{"formula": "3R-niobium disulfide", "case": "(0001)-plane biaxial strain: -1%", "xc": "r2SCAN+D3(BJ)", "average volume per atom [Å3/atom]": 19.1}
{"formula": "Hf2MoRu", "sg": "#123", "xc": "hybrid DFT (HSE06)", "density of states within about 0.2 eV of the Fermi energy [states/eV per atom]": 0.769, "⟨vF⟩ [10⁵ m/s]": 6.037}
{"formula": "O4Rb4Ru", "sg": "#12", "case": "[100]–[010] shear strain: +2.25%", "xc": "DFT-PBEsol", "maximum site-projected spin moment [μB]": 1.028, "strain energy [meV per atom]": 0.253, "shearing stress (τ) [GPa]": 0.173}
{"formula": "Al3Co5", "sg": "#229", "xc": "DFT (r2SCAN)", "ρ_calc [g cm⁻³]": 6.827, "avg. NN distance rNN [Å]": 2.457, "lattice parameter a [Å]": 5.675, "Co-site bond length averaged over the 8 nearest neighbours [Å]": 2.457}
{"formula": "Ba3O6Se", "sg": "#148", "xc": "hybrid DFT (HSE06)", "calculated VBM–CBM gap [eV]": 4.58}
{"formula": "AgF6Fr2Ga", "sg": "#225", "case": "under biaxial strain of +1.5% in the (111) plane, other dimensions fixed", "xc": "PET-MAD-S 1.6 (machine-learned potential)", "lowest zone-center optical phonon frequency (negative if imaginary) [cm^-1]": 55.94}
{"formula": "CuN2Sb", "sg": "#122", "xc": "GAM", "remark": "without LO-TO splitting", "maximum zone-center phonon frequency (no LO-TO splitting) [cm^-1]": 658}
{"formula": "MoN6Ti5", "sg": "#189", "xc": "PET-OMat-S (machine-learned potential)", "Hill-averaged shear modulus GH [GPa]": 205.0, "Young's modulus E in the Hill approximation [GPa]": 493.9, "C11 [GPa]": 533.8, "C12 [GPa]": 111.5, "C13 [GPa]": 128.9, "C33 [GPa]": 729.3}
{"formula": "Ag2Mg3Rh", "sg": "#123", "xc": "AM05", "average volume per atom [Å3/atom]": 16.7}
{"formula": "CHfZr3", "sg": "#221", "xc": "DFT (LDA)", "density of states within about 0.2 eV of the Fermi energy [states/eV per atom]": 1.064, "Hill-averaged shear modulus GH [GPa]": 65.58, "Young's modulus E in the Hill approximation [GPa]": 171.0, "C11 [GPa]": 236.9, "C12 [GPa]": 99.30, "C44 [GPa]": 63.50}
{"formula": "Hf2Ti2O", "sg": "P-3m1", "xc": "hybrid DFT (HSE06)", "average volume per atom [Å3/atom]": 16.4}
{"formula": "KTaF6 (potassium hexafluorotantalate)", "sg": "#225", "xc": "TM", "calculated VBM–CBM gap [eV]": 6.48}
{"formula": "BiO6SbSr2", "sg": "#148", "xc": "vdW-DF", "heat of formation [eV/atom]": -2.16}
{"formula": "MgCdS2", "sg": "R3m", "xc": "DFT (r2SCAN)", "lowest zone-center optical phonon frequency (negative if imaginary) [cm^-1]": 61.03, "lattice thermal conductivity at room temperature, averaged over x, y and z [W/(m·K)]": 13.19, "basal-plane (⊥ c) lattice thermal conductivity at room temperature [W/(m·K)]": 14.98, "c-axis lattice thermal conductivity at room temperature [W/(m·K)]": 9.594, "isotropic average of the lattice thermal conductivity tensor at room temperature in the absence of isotopic disorder [W/(m·K)]": 13.73}
{"formula": "Ca6S4SeTe", "sg": "#5", "xc": "PET-OMAD-S (machine-learned potential)", "B0 [GPa]": 54}
{"formula": "Ag5CdSr", "sg": "#119", "xc": "hybrid DFT (HSE06)", "calculated VBM–CBM gap [eV]": 0.00}